[DFT-r2SCAN] Cs2K3TlF6 (space group C2/m): distance to the next valence band = 0.95 eV